First-principles data

According to r2SCAN+rVV10, monoclinic Ti2VTe4 (No. 12) has a net magnetization of 0.1 μB/atom.

At the r2SCAN level, orthorhombic Mn3FeIr4 (No. 47) shows a net magnetization of 0.1 μB/atom.

At the r2SCAN level, monoclinic CdMnPa2O8 (No. 5) shows a net magnetization of 0.0 μB/atom.

At the r2SCAN level, Ni12Al4C (P4/mmm) shows a net magnetization of 0.1 μB/atom.